Calculated properties

Compound & Space group & Method & Result \\
\hline
ordered Ca2In0.5Ga0.5 & C2/c & r2SCAN meta-GGA & mass density 3.00 g/cc \\
RbMnPaS3 & Cmcm & r²SCAN+rVV10 & Mn-site μ_spin magnitude (incl. SOC) 3.60 Bohr magnetons; Pa-site μ_spin magnitude (incl. SOC) 0.77 Bohr magnetons; total spin mag. moment incl. SO coupling 3.06 μB per formula unit \\
V4ZnC2S & P-6m2 & r2SCAN meta-GGA & shortest V–C bond length 2.00 Å; shortest V–S bond length 2.38 Å; shortest V–Zn bond length 2.74 Å \\
Sc2Ti3Zn2 & R3m & r2SCAN meta-GGA & electronic DOS at the Fermi energy 0.66 per eV per atom \\